Relaxed structures from a DFT study of the reaction O-Mn(EtCp)* + H2S → O-Mn(SH)* + EtCpH (co-reactant's ligand exchange; following O-H* + Mn(EtCp)2 → O-Mn(EtCp)* + EtCpH; the grafted Mn is bonded to one O and one OH of the surface) on α-cristobalite SiO2(101) with 4.9 single silanols per nm²

They can include metastable forms and reference structures, such as a clean host or a free molecule. Learned potentials proposed many of the starting structures, and made any amorphous part.

A slab (C7H24MnO64Si32, net moment 5 μB), relaxed in r2SCAN+rVV10 with the first 40 atoms held:
128
Lattice="12.8567 0 0 -2.0524 12.6918 0 0 0 27.5" pbc="T T F"
H 7.08 2.814 6
H 3.353 5.987 6
H -0.375 9.16 6
H 8.755 12.333 6
H 1.73 0.184 6.474
H 10.859 3.357 6.474
H 7.132 6.53 6.474
H 3.405 9.703 6.474
O 5.86 1.102 7.332
O 2.133 4.275 7.332
O 11.262 7.448 7.332
O 7.535 10.621 7.332
Si 6.589 2.542 7.355
Si 2.862 5.715 7.355
Si -0.866 8.888 7.355
Si 8.264 12.061 7.355
Si 2.254 0.294 7.843
O 9.266 0.518 7.774
Si 11.383 3.467 7.843
O 5.539 3.691 7.774
Si 7.656 6.64 7.843
O 1.812 6.864 7.774
Si 3.929 9.813 7.843
O 10.942 10.037 7.774
O 0 2.816 7.898
O 9.129 5.989 7.898
O 5.402 9.162 7.898
O 1.675 12.335 7.898
Si 5.232 0.017 8.345
O 2.383 1.84 8.29
Si 1.505 3.19 8.345
O 11.512 5.013 8.29
Si 10.634 6.363 8.345
O 7.785 8.186 8.29
Si 6.907 9.536 8.345
O 4.058 11.358 8.29
O 7.806 2.577 8.414
O 4.078 5.75 8.414
O 0.351 8.923 8.414
O 9.48 12.096 8.414
Si 9.106 1.72 8.85
O 10.407 2.676 8.865
Si 5.376 4.889 8.855
O 6.679 5.846 8.865
Si 1.652 8.069 8.859
O 2.957 9.018 8.862
Si 10.777 11.238 8.851
O -0.776 12.192 8.864
O 5.287 0.664 9.816
O 1.524 3.824 9.829
O 10.65 6.998 9.828
O 6.913 10.167 9.832
O 5.178 4.298 10.347
O 10.545 10.667 10.343
O 8.923 1.145 10.35
O 1.471 7.538 10.377
O 1.745 11.661 11.148
Si 4.564 0.388 11.226
O 0.044 2.177 11.243
O 9.161 5.355 11.239
Si 0.854 3.581 11.272
Si 9.969 6.76 11.265
O 5.478 8.506 11.281
Si 6.254 9.926 11.28
O 3.541 1.6 11.523
O -0.144 4.804 11.611
O 8.963 7.979 11.6
O 5.237 11.136 11.624
Si 9.392 1.371 11.883
Si 5.63 4.491 11.891
Si 1.915 7.759 11.924
Si 11.056 10.871 11.866
O -0.331 10.252 12.046
O 7.113 3.907 12.143
O 10.852 0.754 12.161
O 3.382 7.143 12.195
O -1.682 12.437 12.246
O 9.502 2.937 12.253
O 5.724 6.057 12.264
O 5.71 0.418 12.378
Si 12.405 1.125 12.381
O 2.009 3.564 12.406
Si 8.655 4.307 12.374
O 11.122 6.763 12.4
Si 4.943 7.461 12.41
O 2.018 9.312 12.351
O 7.42 9.968 12.404
Si 1.189 10.719 12.37
Si 3.325 2.668 12.724
Si 8.744 9.101 12.749
Si 5 12.298 12.721
O 8.323 0.593 12.824
O 4.59 3.675 12.829
Si -0.395 5.927 12.752
O 0.855 6.945 12.843
O 10.017 10.091 12.838
O 1.399 11.517 13.735
O -0.209 1.795 13.847
O 8.882 4.985 13.84
O 5.218 8.098 13.883
H 3.185 0.882 14.045
O 3.017 1.841 14.091
H 0.699 1.741 14.177
H 9.784 4.934 14.183
O -0.728 5.206 14.177
H 6.142 8.096 14.171
O 8.388 8.383 14.169
O 4.686 11.618 14.195
H -0.338 4.34 14.338
H 8.793 7.528 14.352
H -0.289 9.229 14.605
H 5.363 11.035 14.557
Mn 2.617 10.979 15.134
H -1.146 7.829 15.255
H 1.302 7.466 15.449
C -0.489 8.661 15.516
H 3.731 8.312 16.006
C 0.802 8.146 16.145
H -1.036 9.314 16.198
C 3.184 9.139 16.438
C 1.769 9.216 16.559
H 0.551 7.542 17.025
C 3.752 10.315 17.002
H 4.806 10.534 17.106
C 1.467 10.454 17.178
H 0.478 10.831 17.394
C 2.683 11.14 17.443
H 2.778 12.099 17.932

A slab (C7H26MnO64SSi32, net moment 1 μB), relaxed in r2SCAN+rVV10 with the first 40 atoms held:
131
Lattice="12.8567 0 0 -2.0524 12.6918 0 0 0 27.5" pbc="T T F"
H 7.08 2.814 6
H 3.353 5.987 6
H -0.375 9.16 6
H 8.755 12.333 6
H 1.73 0.184 6.474
H 10.859 3.357 6.474
H 7.132 6.53 6.474
H 3.405 9.703 6.474
O 5.86 1.102 7.332
O 2.133 4.275 7.332
O 11.262 7.448 7.332
O 7.535 10.621 7.332
Si 6.589 2.542 7.355
Si 2.862 5.715 7.355
Si -0.866 8.888 7.355
Si 8.264 12.061 7.355
Si 2.254 0.294 7.843
O 9.266 0.518 7.774
Si 11.383 3.467 7.843
O 5.539 3.691 7.774
Si 7.656 6.64 7.843
O 1.812 6.864 7.774
Si 3.929 9.813 7.843
O 10.942 10.037 7.774
O 0 2.816 7.898
O 9.129 5.989 7.898
O 5.402 9.162 7.898
O 1.675 12.335 7.898
Si 5.232 0.017 8.345
O 2.383 1.84 8.29
Si 1.505 3.19 8.345
O 11.512 5.013 8.29
Si 10.634 6.363 8.345
O 7.785 8.186 8.29
Si 6.907 9.536 8.345
O 4.058 11.358 8.29
O 7.806 2.577 8.414
O 4.078 5.75 8.414
O 0.351 8.923 8.414
O 9.48 12.096 8.414
Si 9.107 1.722 8.849
O 10.408 2.678 8.863
Si 5.376 4.891 8.857
O 6.68 5.845 8.864
Si 1.649 8.068 8.856
O 2.956 9.016 8.864
Si 10.777 11.238 8.853
O -0.775 12.192 8.864
O 5.282 0.623 9.836
O 1.525 3.835 9.823
O 10.666 7.007 9.821
O 6.909 10.163 9.831
O 10.553 10.674 10.349
O 8.93 1.158 10.35
O 5.179 4.319 10.359
O 1.442 7.525 10.365
O 0.08 2.159 11.233
O 9.161 5.363 11.21
Si 9.97 6.767 11.248
Si 4.597 0.375 11.272
Si 0.859 3.579 11.263
O 5.454 8.52 11.286
Si 6.243 9.936 11.28
O 1.731 11.672 11.261
O 3.587 1.612 11.542
O -0.16 4.784 11.609
O 8.96 7.982 11.568
O 5.24 11.158 11.608
Si 9.397 1.396 11.881
Si 5.633 4.523 11.902
Si 1.893 7.739 11.906
Si 11.045 10.864 11.881
O -0.349 10.234 12.083
O 10.86 0.78 12.152
O 9.513 2.966 12.248
O 7.116 3.936 12.153
O 3.358 7.111 12.153
O 5.72 6.086 12.288
O 2.001 9.287 12.343
O -1.689 12.429 12.276
O 5.737 0.395 12.427
Si 12.413 1.129 12.378
O 2.023 3.584 12.387
Si 8.662 4.331 12.361
O 11.116 6.76 12.392
Si 4.905 7.477 12.407
O 7.413 9.953 12.395
Si 1.172 10.685 12.44
Si 3.337 2.696 12.714
Si -0.411 5.91 12.747
Si 8.729 9.082 12.736
O 8.329 0.641 12.821
O 4.599 3.702 12.848
O 0.843 6.926 12.841
O 9.996 10.081 12.838
Si 5.055 12.28 12.766
O -0.201 1.827 13.835
O 8.894 5.04 13.815
O 1.33 11.443 13.841
O 5.078 8.13 13.886
H 3.148 0.911 14.03
O 3.003 1.873 14.088
O 8.408 8.32 14.14
H 0.712 1.793 14.154
H 9.8 5.001 14.152
O -0.753 5.185 14.167
H 8.654 7.389 14.203
H 5.983 8.281 14.187
O 5.001 11.616 14.241
H -0.419 4.289 14.293
H -0.452 8.855 14.444
H 4.401 10.875 14.393
H 2.292 8.296 14.766
H 5.43 0.854 15.053
C -0.532 8.856 15.536
H 10.233 9.413 15.519
C 2.086 8.909 15.629
Mn 1.88 10.968 15.566
H -1.52 10.78 15.676
H -0.734 7.814 15.816
C 11.165 9.742 15.973
C 0.784 9.253 16.131
S 4.975 0.229 16.161
H 3.994 1.146 16.322
H 4.137 9.369 16.403
C 3.067 9.475 16.495
H 11.034 9.718 17.056
C 0.979 10.03 17.309
C 2.369 10.167 17.522
H 0.205 10.475 17.914
H 2.825 10.755 18.306

A slab (C7H26MnO64SSi32, net moment 3 μB), relaxed in r2SCAN+rVV10 with the first 40 atoms held:
131
Lattice="12.8567 0 0 -2.0524 12.6918 0 0 0 27.5" pbc="T T F"
H 7.08 2.814 6
H 3.353 5.987 6
H -0.375 9.16 6
H 8.755 12.333 6
H 1.73 0.184 6.474
H 10.859 3.357 6.474
H 7.132 6.53 6.474
H 3.405 9.703 6.474
O 5.86 1.102 7.332
O 2.133 4.275 7.332
O 11.262 7.448 7.332
O 7.535 10.621 7.332
Si 6.589 2.542 7.355
Si 2.862 5.715 7.355
Si -0.866 8.888 7.355
Si 8.264 12.061 7.355
Si 2.254 0.294 7.843
O 9.266 0.518 7.774
Si 11.383 3.467 7.843
O 5.539 3.691 7.774
Si 7.656 6.64 7.843
O 1.812 6.864 7.774
Si 3.929 9.813 7.843
O 10.942 10.037 7.774
O 0 2.816 7.898
O 9.129 5.989 7.898
O 5.402 9.162 7.898
O 1.675 12.335 7.898
Si 5.232 0.017 8.345
O 2.383 1.84 8.29
Si 1.505 3.19 8.345
O 11.512 5.013 8.29
Si 10.634 6.363 8.345
O 7.785 8.186 8.29
Si 6.907 9.536 8.345
O 4.058 11.358 8.29
O 7.806 2.577 8.414
O 4.078 5.75 8.414
O 0.351 8.923 8.414
O 9.48 12.096 8.414
Si 9.107 1.721 8.85
O 10.408 2.677 8.863
Si 5.376 4.891 8.858
O 6.68 5.845 8.865
Si 1.65 8.069 8.857
O 2.957 9.016 8.863
Si 10.777 11.238 8.852
O -0.776 12.191 8.864
O 5.281 0.62 9.837
O 1.522 3.83 9.826
O 10.665 7.004 9.822
O 6.925 10.167 9.827
O 10.542 10.67 10.345
O 8.926 1.157 10.351
O 5.178 4.333 10.366
O 1.447 7.537 10.371
O 0.068 2.161 11.24
O 9.167 5.354 11.214
Si 9.969 6.761 11.249
Si 4.595 0.373 11.274
Si 0.856 3.577 11.267
O 5.459 8.507 11.252
Si 6.245 9.926 11.263
O 1.719 11.677 11.263
O 3.595 1.618 11.543
O -0.155 4.789 11.613
O 8.953 7.972 11.568
O 5.232 11.142 11.582
Si 9.385 1.387 11.886
Si 5.627 4.531 11.912
Si 1.889 7.758 11.916
Si 11.036 10.859 11.876
O -0.358 10.227 12.067
O 10.851 0.776 12.159
O 7.11 3.948 12.162
O 3.358 7.138 12.168
O 9.496 2.955 12.261
O 5.71 6.094 12.313
O -1.699 12.423 12.269
O 5.738 0.384 12.426
Si 12.405 1.124 12.381
O 2.019 3.576 12.393
Si 8.659 4.328 12.369
O 11.115 6.762 12.393
Si 4.908 7.492 12.398
O 1.994 9.303 12.362
O 7.402 9.944 12.392
Si 1.153 10.698 12.447
Si 3.337 2.692 12.721
Si -0.409 5.916 12.749
Si 8.721 9.076 12.732
Si 5.047 12.252 12.75
O 8.316 0.62 12.818
O 0.841 6.935 12.845
O 9.987 10.075 12.833
O 4.592 3.708 12.854
O -0.205 1.812 13.842
O 8.897 5.04 13.821
O 1.271 11.461 13.844
O 5.116 8.199 13.856
H 3.154 0.903 14.035
O 3.008 1.865 14.091
O 8.386 8.315 14.135
H 0.708 1.773 14.16
H 9.804 4.998 14.156
O -0.753 5.194 14.171
H 8.665 7.394 14.214
H 6.03 8.244 14.171
H 4.718 10.608 14.233
O 4.966 11.539 14.203
H -0.404 4.307 14.31
H -0.511 8.925 14.455
H 2.205 8.258 14.83
H 5.66 0.721 15.191
C -0.604 8.911 15.546
H 10.163 9.48 15.525
Mn 1.873 10.986 15.572
C 2.02 8.885 15.688
H -1.581 10.84 15.692
H -0.819 7.867 15.808
C 11.097 9.802 15.983
S 4.966 0.226 16.237
H 4.099 1.266 16.196
C 0.706 9.288 16.164
H 4.062 9.238 16.528
C 2.993 9.375 16.593
H 10.963 9.772 17.066
C 0.904 10.017 17.363
C 2.3 10.12 17.586
H 0.139 10.486 17.962
H 2.764 10.682 18.383

A slab (C7H26MnO64SSi32, net moment 1 μB), relaxed in r2SCAN+rVV10 with the first 40 atoms held:
131
Lattice="12.8567 0 0 -2.0524 12.6918 0 0 0 27.5" pbc="T T F"
H 7.08 2.814 6
H 3.353 5.987 6
H -0.375 9.16 6
H 8.755 12.333 6
H 1.73 0.184 6.474
H 10.859 3.357 6.474
H 7.132 6.53 6.474
H 3.405 9.703 6.474
O 5.86 1.102 7.332
O 2.133 4.275 7.332
O 11.262 7.448 7.332
O 7.535 10.621 7.332
Si 6.589 2.542 7.355
Si 2.862 5.715 7.355
Si -0.866 8.888 7.355
Si 8.264 12.061 7.355
Si 2.254 0.294 7.843
O 9.266 0.518 7.774
Si 11.383 3.467 7.843
O 5.539 3.691 7.774
Si 7.656 6.64 7.843
O 1.812 6.864 7.774
Si 3.929 9.813 7.843
O 10.942 10.037 7.774
O 0 2.816 7.898
O 9.129 5.989 7.898
O 5.402 9.162 7.898
O 1.675 12.335 7.898
Si 5.232 0.017 8.345
O 2.383 1.84 8.29
Si 1.505 3.19 8.345
O 11.512 5.013 8.29
Si 10.634 6.363 8.345
O 7.785 8.186 8.29
Si 6.907 9.536 8.345
O 4.058 11.358 8.29
O 7.806 2.577 8.414
O 4.078 5.75 8.414
O 0.351 8.923 8.414
O 9.48 12.096 8.414
Si 9.106 1.72 8.85
Si 5.38 4.895 8.847
O 10.409 2.674 8.865
O 6.681 5.85 8.864
Si 1.649 8.064 8.851
O 2.953 9.017 8.864
Si 10.779 11.238 8.853
O -0.776 12.194 8.864
O 5.208 0.628 9.849
O 1.539 3.832 9.821
O 10.675 7.013 9.819
O 6.936 10.17 9.827
O 5.208 4.316 10.346
O 1.45 7.46 10.336
O 10.569 10.666 10.348
O 8.913 1.158 10.35
O 0.158 2.106 11.237
O 9.248 5.315 11.206
Si 4.609 0.363 11.333
Si 0.891 3.549 11.263
Si 10.014 6.741 11.257
O 5.464 8.528 11.253
Si 6.277 9.928 11.275
O 1.768 11.649 11.329
O -0.172 4.715 11.609
O 8.976 7.922 11.609
O 5.281 11.149 11.616
O 3.603 1.572 11.749
Si 9.436 1.358 11.869
Si 5.718 4.555 11.863
Si 1.947 7.653 11.864
Si 11.092 10.817 11.874
O 10.907 0.728 12.056
O 7.18 3.921 12.111
O 3.421 7.021 12.076
O -0.307 10.168 12.05
O 5.842 6.12 12.227
O 9.569 2.92 12.265
O 2.063 9.2 12.27
O -1.641 12.376 12.3
O 5.813 0.406 12.414
Si 12.45 1.07 12.354
O 2.065 3.609 12.374
Si 8.727 4.293 12.356
O 11.176 6.748 12.384
Si 4.946 7.459 12.358
O 7.443 9.914 12.394
Si 1.22 10.583 12.445
Si -0.376 5.86 12.737
O 8.405 0.594 12.844
Si 3.404 2.794 12.776
O 4.662 3.803 12.83
O 0.914 6.831 12.813
Si 8.76 9.051 12.753
O 10.036 10.038 12.825
Si 5.101 12.268 12.774
O -0.23 1.776 13.82
O 8.938 5.001 13.812
O 5.074 8.099 13.849
O 1.4 11.196 13.894
H 9.84 4.968 14.16
O -0.717 5.149 14.165
H 5.971 8.258 14.172
O 8.448 8.335 14.181
O 5.006 11.581 14.243
H 0.57 1.532 14.297
O 3.162 2.201 14.287
H -0.42 4.237 14.272
H 8.712 7.412 14.274
H 4.432 10.809 14.324
H 1.191 7.978 14.828
H -1.258 8.931 14.834
H 3.241 2.86 14.983
H -1.344 11.397 15.223
H 4.09 0.791 15.384
H 9.946 10.649 15.568
Mn 1.663 10.669 15.648
C 1.279 8.585 15.716
H 3.782 12.677 15.68
C -1.215 9.33 15.852
C 10.986 10.707 15.889
H 3.451 8.431 16.196
C 0.211 9.325 16.311
S 2.583 12.663 16.317
C 2.475 8.826 16.437
H 11.064 8.636 16.476
H 11.007 11.129 16.895
C 0.766 10.04 17.422
C 2.159 9.715 17.491
H 0.229 10.668 18.115
H 2.867 10.125 18.197

A slab (C7H26MnO64SSi32, net moment 3 μB), relaxed in r2SCAN+rVV10 with the first 40 atoms held:
131
Lattice="12.8567 0 0 -2.0524 12.6918 0 0 0 27.5" pbc="T T F"
H 7.08 2.814 6
H 3.353 5.987 6
H -0.375 9.16 6
H 8.755 12.333 6
H 1.73 0.184 6.474
H 10.859 3.357 6.474
H 7.132 6.53 6.474
H 3.405 9.703 6.474
O 5.86 1.102 7.332
O 2.133 4.275 7.332
O 11.262 7.448 7.332
O 7.535 10.621 7.332
Si 6.589 2.542 7.355
Si 2.862 5.715 7.355
Si -0.866 8.888 7.355
Si 8.264 12.061 7.355
Si 2.254 0.294 7.843
O 9.266 0.518 7.774
Si 11.383 3.467 7.843
O 5.539 3.691 7.774
Si 7.656 6.64 7.843
O 1.812 6.864 7.774
Si 3.929 9.813 7.843
O 10.942 10.037 7.774
O 0 2.816 7.898
O 9.129 5.989 7.898
O 5.402 9.162 7.898
O 1.675 12.335 7.898
Si 5.232 0.017 8.345
O 2.383 1.84 8.29
Si 1.505 3.19 8.345
O 11.512 5.013 8.29
Si 10.634 6.363 8.345
O 7.785 8.186 8.29
Si 6.907 9.536 8.345
O 4.058 11.358 8.29
O 7.806 2.577 8.414
O 4.078 5.75 8.414
O 0.351 8.923 8.414
O 9.48 12.096 8.414
Si 9.107 1.72 8.849
Si 5.38 4.895 8.848
O 10.409 2.675 8.865
O 6.681 5.849 8.864
Si 1.649 8.065 8.854
O 2.954 9.017 8.863
Si 10.777 11.237 8.851
O -0.776 12.192 8.865
O 1.539 3.825 9.825
O 10.675 7.012 9.819
O 6.95 10.173 9.822
O 5.21 0.615 9.856
O 8.912 1.157 10.349
O 1.455 7.475 10.346
O 10.543 10.662 10.338
O 5.208 4.327 10.351
O 0.156 2.101 11.245
O 9.257 5.303 11.205
O 5.467 8.517 11.219
Si 4.611 0.352 11.341
Si 0.895 3.541 11.27
Si 10.015 6.733 11.257
Si 6.278 9.918 11.259
O 1.758 11.646 11.344
O -0.164 4.711 11.617
O 8.969 7.906 11.61
O 5.277 11.135 11.592
O 3.618 1.572 11.752
Si 9.433 1.351 11.869
Si 5.716 4.561 11.87
Si 1.943 7.668 11.879
Si 11.079 10.802 11.859
O -0.323 10.142 11.999
O 10.904 0.72 12.054
O 7.179 3.93 12.116
O 3.42 7.045 12.093
O 5.836 6.125 12.248
O 9.562 2.91 12.273
Si 4.95 7.473 12.35
O 2.05 9.21 12.305
O -1.647 12.359 12.29
O 5.812 0.38 12.429
Si 12.448 1.055 12.354
O 2.067 3.597 12.382
Si 8.729 4.288 12.359
O 11.178 6.744 12.384
O 7.433 9.902 12.39
Si 1.182 10.585 12.453
Si -0.373 5.859 12.74
Si 8.751 9.039 12.748
O 8.398 0.581 12.835
Si 3.411 2.788 12.784
O 4.661 3.807 12.835
O 0.914 6.832 12.822
O 10.027 10.025 12.817
Si 5.105 12.241 12.763
O -0.229 1.749 13.825
O 8.945 5 13.813
O 5.112 8.163 13.821
O 1.266 11.204 13.902
H 9.848 4.965 14.158
O -0.72 5.152 14.17
H 6.017 8.226 14.155
O 8.425 8.327 14.177
H 4.71 10.602 14.225
O 5.029 11.512 14.214
H 0.554 1.474 14.315
O 3.184 2.186 14.293
H -0.408 4.247 14.289
H 8.722 7.417 14.287
H -1.331 9.018 14.795
H 1.068 7.932 14.942
H 3.247 2.842 14.994
H -1.388 11.477 15.206
H 4.212 0.78 15.389
H 9.871 10.764 15.476
Mn 1.599 10.682 15.661
H 3.864 12.582 15.681
C 1.147 8.567 15.812
C -1.33 9.405 15.819
C 10.898 10.794 15.842
C 0.073 9.373 16.344
S 2.66 12.612 16.308
H 3.267 8.301 16.435
H 10.907 8.715 16.405
C 2.295 8.738 16.613
H 10.884 11.206 16.852
C 0.596 10.068 17.471
C 1.98 9.707 17.595
H 0.06 10.732 18.131
H 2.664 10.099 18.333

A slab (C7H26MnO64SSi32, net moment 3 μB), relaxed in r2SCAN+rVV10 with the first 40 atoms held:
131
Lattice="12.8567 0 0 -2.0524 12.6918 0 0 0 27.5" pbc="T T F"
H 7.08 2.814 6
H 3.353 5.987 6
H -0.375 9.16 6
H 8.755 12.333 6
H 1.73 0.184 6.474
H 10.859 3.357 6.474
H 7.132 6.53 6.474
H 3.405 9.703 6.474
O 5.86 1.102 7.332
O 2.133 4.275 7.332
O 11.262 7.448 7.332
O 7.535 10.621 7.332
Si 6.589 2.542 7.355
Si 2.862 5.715 7.355
Si -0.866 8.888 7.355
Si 8.264 12.061 7.355
Si 2.254 0.294 7.843
O 9.266 0.518 7.774
Si 11.383 3.467 7.843
O 5.539 3.691 7.774
Si 7.656 6.64 7.843
O 1.812 6.864 7.774
Si 3.929 9.813 7.843
O 10.942 10.037 7.774
O 0 2.816 7.898
O 9.129 5.989 7.898
O 5.402 9.162 7.898
O 1.675 12.335 7.898
Si 5.232 0.017 8.345
O 2.383 1.84 8.29
Si 1.505 3.19 8.345
O 11.512 5.013 8.29
Si 10.634 6.363 8.345
O 7.785 8.186 8.29
Si 6.907 9.536 8.345
O 4.058 11.358 8.29
O 7.806 2.577 8.414
O 4.078 5.75 8.414
O 0.351 8.923 8.414
O 9.48 12.096 8.414
Si 9.106 1.72 8.851
O 10.407 2.677 8.864
Si 5.377 4.89 8.854
O 6.678 5.848 8.864
Si 1.651 8.066 8.856
O 2.956 9.017 8.862
Si 10.782 11.238 8.853
O -0.778 12.198 8.863
O 5.26 0.694 9.801
O 1.52 3.825 9.828
O 10.654 7.003 9.825
O 6.89 10.169 9.834
O 5.188 4.298 10.345
O 8.937 1.144 10.356
O 1.458 7.501 10.356
O 10.596 10.66 10.35
O 1.748 11.685 11.146
Si 4.545 0.423 11.217
O 9.156 5.375 11.241
O 0.017 2.207 11.256
Si 0.843 3.603 11.271
Si 9.971 6.774 11.262
O 5.472 8.535 11.329
Si 6.247 9.952 11.296
O 3.519 1.626 11.541
O -0.153 4.832 11.596
O 8.971 8.001 11.59
O 5.238 11.166 11.654
Si 9.397 1.388 11.888
Si 5.637 4.508 11.887
Si 1.922 7.742 11.893
Si -1.756 10.891 11.876
O -0.289 10.297 12.128
O 10.849 0.763 12.208
O 9.511 2.956 12.24
O 7.117 3.915 12.152
O 5.746 6.076 12.245
O 3.38 7.099 12.153
O -1.675 12.464 12.228
O 5.719 0.487 12.336
O 2.055 9.3 12.261
Si 12.409 1.143 12.393
O 1.992 3.593 12.41
Si 8.658 4.322 12.376
O 11.118 6.784 12.403
Si 4.925 7.455 12.42
O 7.444 10.002 12.39
Si 1.267 10.717 12.384
Si 3.314 2.708 12.732
Si -0.395 5.948 12.745
Si 8.764 9.131 12.727
Si 4.981 12.352 12.721
O 8.326 0.621 12.84
O 4.586 3.708 12.822
O 0.857 6.962 12.837
O 10.037 10.119 12.835
O 1.58 11.499 13.73
O 8.896 4.992 13.843
O -0.189 1.79 13.866
O 5.128 8.045 13.919
O 2.986 1.933 14.123
H 3.345 1.036 14.228
H 0.729 1.75 14.175
H 9.805 4.949 14.171
O -0.735 5.224 14.167
H 6.042 8.132 14.217
O 8.422 8.427 14.165
O 4.639 11.727 14.213
H 8.815 7.567 14.346
H -0.304 4.385 14.357
H 8.008 11.909 14.545
H -0.178 9.402 14.676
H 5.428 11.513 14.767
Mn 2.829 11.263 15.13
H -0.692 7.813 15.252
H 1.781 7.895 15.262
H 7.802 10.192 15.431
C -0.188 8.736 15.541
S 7.456 11.468 15.69
C 1.223 8.434 16.032
H -0.787 9.209 16.321
H 4.082 8.892 16.483
C 2.007 9.638 16.46
H 0.446 11.241 16.628
C 3.386 9.696 16.675
C 1.481 10.954 16.74
H 1.16 7.751 16.889
C 3.724 11.031 17.074
C 2.533 11.81 17.177
H 4.722 11.385 17.293
H 4.494 0.122 17.559

A slab (C7H26MnO64SSi32, net moment 5 μB), relaxed in r2SCAN+rVV10 with the first 40 atoms held:
131
Lattice="12.8567 0 0 -2.0524 12.6918 0 0 0 27.5" pbc="T T F"
H 7.08 2.814 6
H 3.353 5.987 6
H -0.375 9.16 6
H 8.755 12.333 6
H 1.73 0.184 6.474
H 10.859 3.357 6.474
H 7.132 6.53 6.474
H 3.405 9.703 6.474
O 5.86 1.102 7.332
O 2.133 4.275 7.332
O 11.262 7.448 7.332
O 7.535 10.621 7.332
Si 6.589 2.542 7.355
Si 2.862 5.715 7.355
Si -0.866 8.888 7.355
Si 8.264 12.061 7.355
Si 2.254 0.294 7.843
O 9.266 0.518 7.774
Si 11.383 3.467 7.843
O 5.539 3.691 7.774
Si 7.656 6.64 7.843
O 1.812 6.864 7.774
Si 3.929 9.813 7.843
O 10.942 10.037 7.774
O 0 2.816 7.898
O 9.129 5.989 7.898
O 5.402 9.162 7.898
O 1.675 12.335 7.898
Si 5.232 0.017 8.345
O 2.383 1.84 8.29
Si 1.505 3.19 8.345
O 11.512 5.013 8.29
Si 10.634 6.363 8.345
O 7.785 8.186 8.29
Si 6.907 9.536 8.345
O 4.058 11.358 8.29
O 7.806 2.577 8.414
O 4.078 5.75 8.414
O 0.351 8.923 8.414
O 9.48 12.096 8.414
Si 9.107 1.721 8.849
O 10.407 2.677 8.864
Si 5.376 4.889 8.855
O 6.678 5.847 8.864
Si 1.651 8.068 8.858
O 2.958 9.017 8.862
Si 10.779 11.238 8.85
O -0.777 12.194 8.864
O 5.286 0.67 9.812
O 1.521 3.822 9.83
O 10.655 7.001 9.826
O 6.896 10.167 9.834
O 5.184 4.296 10.346
O 10.561 10.663 10.343
O 8.937 1.142 10.35
O 1.455 7.531 10.37
O 1.755 11.659 11.147
Si 4.568 0.389 11.224
O 9.16 5.362 11.232
O 0.033 2.187 11.254
Si 0.855 3.585 11.276
Si 9.974 6.761 11.262
O 5.483 8.515 11.312
Si 6.252 9.938 11.294
O 3.54 1.599 11.521
O -0.138 4.811 11.617
O 8.971 7.982 11.598
O 5.244 11.149 11.657
Si 9.401 1.381 11.881
Si 5.636 4.491 11.891
Si 1.917 7.751 11.911
Si 11.079 10.875 11.863
O 7.12 3.907 12.144
O -0.312 10.258 12.06
O 10.854 0.751 12.188
O 9.519 2.949 12.238
O 3.378 7.111 12.152
O -1.671 12.443 12.234
O 5.731 6.057 12.26
O 2.039 9.303 12.331
O 5.716 0.429 12.37
Si 12.412 1.126 12.388
O 2.011 3.561 12.408
Si 8.661 4.312 12.369
O 11.123 6.766 12.4
Si 4.929 7.45 12.412
O 7.442 9.98 12.395
Si 1.218 10.713 12.376
Si 3.329 2.666 12.723
Si 8.761 9.11 12.736
Si 5.006 12.321 12.747
O 8.332 0.619 12.831
O 4.595 3.674 12.825
Si -0.391 5.935 12.756
O 0.857 6.953 12.844
O 10.03 10.105 12.836
O 1.453 11.501 13.739
O 8.895 4.988 13.835
O -0.201 1.774 13.863
O 5.131 8.06 13.903
H 3.211 0.886 14.059
O 3.021 1.841 14.092
H 0.708 1.723 14.191
H 9.8 4.94 14.172
O -0.736 5.224 14.182
H 6.041 8.163 14.207
O 8.423 8.409 14.173
O 4.721 11.692 14.239
H 8.803 7.542 14.35
H -0.301 4.39 14.385
H 8.117 11.926 14.517
H -0.304 9.389 14.704
H 5.521 11.511 14.783
Mn 2.726 11.011 15.127
H -1.098 7.908 15.254
H 1.348 7.596 15.397
H 7.945 10.242 15.47
C -0.467 8.742 15.569
S 7.6 11.525 15.692
C 0.852 8.23 16.138
H 3.782 8.374 16.134
H -1.026 9.317 16.31
C 3.224 9.215 16.521
C 1.805 9.304 16.575
H 0.641 7.577 16.994
C 3.773 10.402 17.076
C 1.484 10.56 17.144
H 4.823 10.621 17.21
H 0.488 10.95 17.299
C 2.692 11.247 17.442
H 2.773 12.219 17.906
